Boltzmann equation in PET-MAD, on a structure that the potential relaxed and DFT didn't predicts that monoclinic BeZn₈As₆ (P2₁) (temperature: 300) has an average lattice thermal conductivity at 300 K from the Boltzmann transport equation with a machine-learned potential of 1.34 W/mK, a lattice thermal conductivity (LTC) along the highest-LTC direction, MLFF-based BTE, 300 K of 1.44 W/mK, a lowest directional lattice thermal conductivity at 300 K from the Boltzmann transport equation with a machine-learning interatomic potential of 1.23 W/mK, a κph anisotropy ratio (max/min, 300 K, MLFF + BTE) of 1.17, a κL,avg (300 K, isotopically pure, BTE, MLIP) of 1.34 W/mK and a MLIP-BTE average phonon linewidth normalized by frequency at 300 K of 6.21 %. Boltzmann equation in PET-MAD, on a structure that the potential relaxed and DFT didn't gives cubic SrLaAlGeO₆ (F4̄3m) (temperature: 300) an average lattice thermal conductivity at 300 K from the Boltzmann transport equation with a machine-learned potential of 7.44 W/mK, a lattice thermal conductivity (LTC) along the highest-LTC direction, MLFF-based BTE, 300 K of 7.44 W/mK, a lowest directional lattice thermal conductivity at 300 K from the Boltzmann transport equation with a machine-learning interatomic potential of 7.44 W/mK, a κph anisotropy ratio (max/min, 300 K, MLFF + BTE) of 1.00, a κL,avg (300 K, isotopically pure, BTE, MLIP) of 7.47 W/mK and a MLIP-BTE average phonon linewidth normalized by frequency at 300 K of 2.43 %. Boltzmann equation in PET-MAD, on a structure that the potential relaxed and DFT didn't predicts that orthorhombic ordered LuBr₂.₅Cl₀.₅ (Pnc2) (temperature: 300) has an average lattice thermal conductivity at 300 K from the Boltzmann transport equation with a machine-learned potential of 0.78 W/mK, a lattice thermal conductivity (LTC) along the highest-LTC direction, MLFF-based BTE, 300 K of 0.99 W/mK, a lowest directional lattice thermal conductivity at 300 K from the Boltzmann transport equation with a machine-learning interatomic potential of 0.56 W/mK, a κph anisotropy ratio (max/min, 300 K, MLFF + BTE) of 1.77, a κL,avg (300 K, isotopically pure, BTE, MLIP) of 0.78 W/mK and a MLIP-BTE average phonon linewidth normalized by frequency at 300 K of 3.28 %. Boltzmann equation in PET-MAD, on a structure that the potential relaxed and DFT didn't predicts that rhombohedral CuCoO₂ (R3̄m) (temperature: 300) has an average lattice thermal conductivity at 300 K from the Boltzmann transport equation with a machine-learned potential of 104.67 W/mK, a lattice thermal conductivity (LTC) along the highest-LTC direction, MLFF-based BTE, 300 K of 111.65 W/mK, a lowest directional lattice thermal conductivity at 300 K from the Boltzmann transport equation with a machine-learning interatomic potential of 101.19 W/mK, a κph anisotropy ratio (max/min, 300 K, MLFF + BTE) of 1.10, a κL,avg (300 K, isotopically pure, BTE, MLIP) of 107.71 W/mK and a MLIP-BTE average phonon linewidth normalized by frequency at 300 K of 1.13 %. Boltzmann equation in PET-MAD, on a structure that the potential relaxed and DFT didn't predicts that orthorhombic AlNbO₃ (Pmn2₁) (temperature: 300) has an average lattice thermal conductivity at 300 K from the Boltzmann transport equation with a machine-learned potential of 40.90 W/mK, a lattice thermal conductivity (LTC) along the highest-LTC direction, MLFF-based BTE, 300 K of 66.13 W/mK, a lowest directional lattice thermal conductivity at 300 K from the Boltzmann transport equation with a machine-learning interatomic potential of 7.59 W/mK, a κph anisotropy ratio (max/min, 300 K, MLFF + BTE) of 8.72, a κL,avg (300 K, isotopically pure, BTE, MLIP) of 40.95 W/mK and a MLIP-BTE average phonon linewidth normalized by frequency at 300 K of 0.68 %. Boltzmann equation in PET-OMat, on a structure that the potential relaxed and DFT didn't predicts that orthorhombic BaLu₂CuO₅ (Pnma) (temperature: 300) has an average lattice thermal conductivity at 300 K from the Boltzmann transport equation with a machine-learned potential of 3.35 W/mK, a lattice thermal conductivity (LTC) along the highest-LTC direction, MLFF-based BTE, 300 K of 3.67 W/mK, a lowest directional lattice thermal conductivity at 300 K from the Boltzmann transport equation with a machine-learning interatomic potential of 3.10 W/mK, a κph anisotropy ratio (max/min, 300 K, MLFF + BTE) of 1.18, a κL,avg (300 K, isotopically pure, BTE, MLIP) of 3.35 W/mK and a MLIP-BTE average phonon linewidth normalized by frequency at 300 K of 2.93 %. Boltzmann equation in PET-MAD, on a structure that the potential relaxed and DFT didn't gives tetragonal ZrGeO₄ (I4₁/amd) (temperature: 300) an average lattice thermal conductivity at 300 K from the Boltzmann transport equation with a machine-learned potential of 16.08 W/mK, a lattice thermal conductivity (LTC) along the highest-LTC direction, MLFF-based BTE, 300 K of 19.64 W/mK, a lowest directional lattice thermal conductivity at 300 K from the Boltzmann transport equation with a machine-learning interatomic potential of 14.30 W/mK, a κph anisotropy ratio (max/min, 300 K, MLFF + BTE) of 1.37, a κL,avg (300 K, isotopically pure, BTE, MLIP) of 16.40 W/mK and a MLIP-BTE average phonon linewidth normalized by frequency at 300 K of 1.18 %. Boltzmann equation in PET-MAD, on a structure that the potential relaxed and DFT didn't gives triclinic Sr₅Cu₆O₁₄ (P1̄) (temperature: 300) an average lattice thermal conductivity at 300 K from the Boltzmann transport equation with a machine-learned potential of 2.22 W/mK, a lattice thermal conductivity (LTC) along the highest-LTC direction, MLFF-based BTE, 300 K of 2.85 W/mK, a lowest directional lattice thermal conductivity at 300 K from the Boltzmann transport equation with a machine-learning interatomic potential of 1.37 W/mK, a κph anisotropy ratio (max/min, 300 K, MLFF + BTE) of 2.07, a κL,avg (300 K, isotopically pure, BTE, MLIP) of 2.23 W/mK and a MLIP-BTE average phonon linewidth normalized by frequency at 300 K of 2.35 %. Boltzmann equation in PET-MAD, on a structure that the potential relaxed and DFT didn't gives La3Cu4ScO8 (P63/mmc) (temperature: 300) an average lattice thermal conductivity at 300 K from the Boltzmann transport equation with a machine-learned potential of 3.21 W/mK, a lattice thermal conductivity (LTC) along the highest-LTC direction, MLFF-based BTE, 300 K of 3.58 W/mK, a lowest directional lattice thermal conductivity at 300 K from the Boltzmann transport equation with a machine-learning interatomic potential of 3.03 W/mK, a κph anisotropy ratio (max/min, 300 K, MLFF + BTE) of 1.18, a κL,avg (300 K, isotopically pure, BTE, MLIP) of 3.30 W/mK and a MLIP-BTE average phonon linewidth normalized by frequency at 300 K of 3.61 %. Boltzmann equation in PET-MAD, on a structure that the potential relaxed and DFT didn't predicts that monoclinic NaV₃O₈ (P2₁/m) (temperature: 300) has an average lattice thermal conductivity at 300 K from the Boltzmann transport equation with a machine-learned potential of 2.76 W/mK, a lattice thermal conductivity (LTC) along the highest-LTC direction, MLFF-based BTE, 300 K of 5.43 W/mK, a lowest directional lattice thermal conductivity at 300 K from the Boltzmann transport equation with a machine-learning interatomic potential of 0.95 W/mK, a κph anisotropy ratio (max/min, 300 K, MLFF + BTE) of 5.73, a κL,avg (300 K, isotopically pure, BTE, MLIP) of 2.77 W/mK and a MLIP-BTE average phonon linewidth normalized by frequency at 300 K of 3.66 %. Boltzmann equation in PET-MAD, on a structure that the potential relaxed and DFT didn't predicts that tetragonal CuBe₂GaTe₄ (I4̄2m) (temperature: 300) has an average lattice thermal conductivity at 300 K from the Boltzmann transport equation with a machine-learned potential of 17.93 W/mK, a lattice thermal conductivity (LTC) along the highest-LTC direction, MLFF-based BTE, 300 K of 18.93 W/mK, a lowest directional lattice thermal conductivity at 300 K from the Boltzmann transport equation with a machine-learning interatomic potential of 15.94 W/mK, a κph anisotropy ratio (max/min, 300 K, MLFF + BTE) of 1.19, a κL,avg (300 K, isotopically pure, BTE, MLIP) of 18.85 W/mK and a MLIP-BTE average phonon linewidth normalized by frequency at 300 K of 1.09 %. Boltzmann equation in PET-MAD, on a structure that the potential relaxed and DFT didn't predicts that monoclinic Ga₃O₄ (P2/m) (temperature: 300) has an average lattice thermal conductivity at 300 K from the Boltzmann transport equation with a machine-learned potential of 7.80 W/mK, a lattice thermal conductivity (LTC) along the highest-LTC direction, MLFF-based BTE, 300 K of 10.83 W/mK, a lowest directional lattice thermal conductivity at 300 K from the Boltzmann transport equation with a machine-learning interatomic potential of 4.09 W/mK, a κph anisotropy ratio (max/min, 300 K, MLFF + BTE) of 2.65, a κL,avg (300 K, isotopically pure, BTE, MLIP) of 7.84 W/mK and a MLIP-BTE average phonon linewidth normalized by frequency at 300 K of 2.40 %. Boltzmann equation in PET-MAD, on a structure that the potential relaxed and DFT didn't gives tetragonal RbBaSr₃MgSbTe₄ (P4/nmm) (temperature: 300) an average lattice thermal conductivity at 300 K from the Boltzmann transport equation with a machine-learned potential of 3.53 W/mK, a lattice thermal conductivity (LTC) along the highest-LTC direction, MLFF-based BTE, 300 K of 4.55 W/mK, a lowest directional lattice thermal conductivity at 300 K from the Boltzmann transport equation with a machine-learning interatomic potential of 1.49 W/mK, a κph anisotropy ratio (max/min, 300 K, MLFF + BTE) of 3.06, a κL,avg (300 K, isotopically pure, BTE, MLIP) of 3.60 W/mK and a MLIP-BTE average phonon linewidth normalized by frequency at 300 K of 1.49 %. Boltzmann equation in PET-MAD, on a structure that the potential relaxed and DFT didn't predicts that trigonal ordered Mg₀.₃₇₅Zn₀.₆₂₅O (P3m1) (temperature: 300) has an average lattice thermal conductivity at 300 K from the Boltzmann transport equation with a machine-learned potential of 29.78 W/mK, a lattice thermal conductivity (LTC) along the highest-LTC direction, MLFF-based BTE, 300 K of 36.84 W/mK, a lowest directional lattice thermal conductivity at 300 K from the Boltzmann transport equation with a machine-learning interatomic potential of 15.68 W/mK, a κph anisotropy ratio (max/min, 300 K, MLFF + BTE) of 2.35, a κL,avg (300 K, isotopically pure, BTE, MLIP) of 32.65 W/mK and a MLIP-BTE average phonon linewidth normalized by frequency at 300 K of 0.70 %. Boltzmann equation in PET-MAD, on a structure that the potential relaxed and DFT didn't predicts that scheelite-type HfGeO₄ (temperature: 300) has an average lattice thermal conductivity at 300 K from the Boltzmann transport equation with a machine-learned potential of 11.94 W/mK, a lattice thermal conductivity (LTC) along the highest-LTC direction, MLFF-based BTE, 300 K of 13.80 W/mK, a lowest directional lattice thermal conductivity at 300 K from the Boltzmann transport equation with a machine-learning interatomic potential of 8.21 W/mK, a κph anisotropy ratio (max/min, 300 K, MLFF + BTE) of 1.68, a κL,avg (300 K, isotopically pure, BTE, MLIP) of 12.06 W/mK and a MLIP-BTE average phonon linewidth normalized by frequency at 300 K of 1.13 %. Boltzmann equation in PET-MAD, on a structure that the potential relaxed and DFT didn't predicts that RuTe2 (Pa-3) (temperature: 300) has an average lattice thermal conductivity at 300 K from the Boltzmann transport equation with a machine-learned potential of 13.65 W/mK, a lattice thermal conductivity (LTC) along the highest-LTC direction, MLFF-based BTE, 300 K of 13.65 W/mK, a lowest directional lattice thermal conductivity at 300 K from the Boltzmann transport equation with a machine-learning interatomic potential of 13.65 W/mK, a κph anisotropy ratio (max/min, 300 K, MLFF + BTE) of 1.00, a κL,avg (300 K, isotopically pure, BTE, MLIP) of 15.02 W/mK and a MLIP-BTE average phonon linewidth normalized by frequency at 300 K of 0.31 %. Boltzmann equation in PET-MAD, on a structure that the potential relaxed and DFT didn't gives orthorhombic CaPd₃O₆ (Cmmm) (temperature: 300) an average lattice thermal conductivity at 300 K from the Boltzmann transport equation with a machine-learned potential of 30.40 W/mK, a lattice thermal conductivity (LTC) along the highest-LTC direction, MLFF-based BTE, 300 K of 35.41 W/mK, a lowest directional lattice thermal conductivity at 300 K from the Boltzmann transport equation with a machine-learning interatomic potential of 24.69 W/mK, a κph anisotropy ratio (max/min, 300 K, MLFF + BTE) of 1.43, a κL,avg (300 K, isotopically pure, BTE, MLIP) of 31.58 W/mK and a MLIP-BTE average phonon linewidth normalized by frequency at 300 K of 0.83 %. Boltzmann equation in PET-MAD, on a structure that the potential relaxed and DFT didn't gives Be5Se4S (I-4m2) (temperature: 300) an average lattice thermal conductivity at 300 K from the Boltzmann transport equation with a machine-learned potential of 65.90 W/mK, a lattice thermal conductivity (LTC) along the highest-LTC direction, MLFF-based BTE, 300 K of 75.68 W/mK, a lowest directional lattice thermal conductivity at 300 K from the Boltzmann transport equation with a machine-learning interatomic potential of 46.33 W/mK, a κph anisotropy ratio (max/min, 300 K, MLFF + BTE) of 1.63, a κL,avg (300 K, isotopically pure, BTE, MLIP) of 103.71 W/mK and a MLIP-BTE average phonon linewidth normalized by frequency at 300 K of 0.22 %. Boltzmann equation in PET-MAD, on a structure that the potential relaxed and DFT didn't predicts that ZnBeTe2 (Pmn21) (temperature: 300) has an average lattice thermal conductivity at 300 K from the Boltzmann transport equation with a machine-learned potential of 20.46 W/mK, a lattice thermal conductivity (LTC) along the highest-LTC direction, MLFF-based BTE, 300 K of 21.56 W/mK, a lowest directional lattice thermal conductivity at 300 K from the Boltzmann transport equation with a machine-learning interatomic potential of 19.86 W/mK, a κph anisotropy ratio (max/min, 300 K, MLFF + BTE) of 1.09, a κL,avg (300 K, isotopically pure, BTE, MLIP) of 21.68 W/mK and a MLIP-BTE average phonon linewidth normalized by frequency at 300 K of 0.68 %. Boltzmann equation in PET-MAD, on a structure that the potential relaxed and DFT didn't predicts that hexagonal Na₂TaNbO₄ (P6̄m2) (temperature: 300) has an average lattice thermal conductivity at 300 K from the Boltzmann transport equation with a machine-learned potential of 29.97 W/mK, a lattice thermal conductivity (LTC) along the highest-LTC direction, MLFF-based BTE, 300 K of 42.47 W/mK, a lowest directional lattice thermal conductivity at 300 K from the Boltzmann transport equation with a machine-learning interatomic potential of 4.98 W/mK, a κph anisotropy ratio (max/min, 300 K, MLFF + BTE) of 8.52, a κL,avg (300 K, isotopically pure, BTE, MLIP) of 29.98 W/mK and a MLIP-BTE average phonon linewidth normalized by frequency at 300 K of 1.00 %. Boltzmann equation in PET-MAD, on a structure that the potential relaxed and DFT didn't gives monoclinic Pd₃SnO₈ (P2₁/c) (temperature: 300) an average lattice thermal conductivity at 300 K from the Boltzmann transport equation with a machine-learned potential of 16.79 W/mK, a lattice thermal conductivity (LTC) along the highest-LTC direction, MLFF-based BTE, 300 K of 19.10 W/mK, a lowest directional lattice thermal conductivity at 300 K from the Boltzmann transport equation with a machine-learning interatomic potential of 14.04 W/mK, a κph anisotropy ratio (max/min, 300 K, MLFF + BTE) of 1.36, a κL,avg (300 K, isotopically pure, BTE, MLIP) of 17.13 W/mK and a MLIP-BTE average phonon linewidth normalized by frequency at 300 K of 0.77 %. Boltzmann equation in PET-MAD, on a structure that the potential relaxed and DFT didn't gives tetragonal ZnBeSiO₄ (I4̄) (temperature: 300) an average lattice thermal conductivity at 300 K from the Boltzmann transport equation with a machine-learned potential of 19.45 W/mK, a lattice thermal conductivity (LTC) along the highest-LTC direction, MLFF-based BTE, 300 K of 21.77 W/mK, a lowest directional lattice thermal conductivity at 300 K from the Boltzmann transport equation with a machine-learning interatomic potential of 18.29 W/mK, a κph anisotropy ratio (max/min, 300 K, MLFF + BTE) of 1.19, a κL,avg (300 K, isotopically pure, BTE, MLIP) of 20.36 W/mK and a MLIP-BTE average phonon linewidth normalized by frequency at 300 K of 0.96 %. Boltzmann equation in PET-MAD, on a structure that the potential relaxed and DFT didn't gives monoclinic Sc₂O₃ (C2/m) (temperature: 300) an average lattice thermal conductivity at 300 K from the Boltzmann transport equation with a machine-learned potential of 8.97 W/mK, a lattice thermal conductivity (LTC) along the highest-LTC direction, MLFF-based BTE, 300 K of 11.32 W/mK, a lowest directional lattice thermal conductivity at 300 K from the Boltzmann transport equation with a machine-learning interatomic potential of 6.94 W/mK, a κph anisotropy ratio (max/min, 300 K, MLFF + BTE) of 1.63, a κL,avg (300 K, isotopically pure, BTE, MLIP) of 8.98 W/mK and a MLIP-BTE average phonon linewidth normalized by frequency at 300 K of 2.20 %. When Sc2O3 (cubic, Ia-3) is measured, the thermal conductivity is 18 W/(m K). Boltzmann equation in PET-OMat, on a structure that the potential relaxed and DFT didn't predicts that monoclinic KFeS₂ (C2/c) (temperature: 300) (remark: without scattering by spins) has an average lattice thermal conductivity at 300 K from the Boltzmann transport equation with a machine-learned potential of 1.22 W/mK, a lattice thermal conductivity (LTC) along the highest-LTC direction, MLFF-based BTE, 300 K of 2.64 W/mK, a lowest directional lattice thermal conductivity at 300 K from the Boltzmann transport equation with a machine-learning interatomic potential of 0.49 W/mK, a κph anisotropy ratio (max/min, 300 K, MLFF + BTE) of 5.41, a κL,avg (300 K, isotopically pure, BTE, MLIP) of 1.23 W/mK and a κ_lat (a axis, 300 K, MLIP-BTE) of 0.83 W/mK.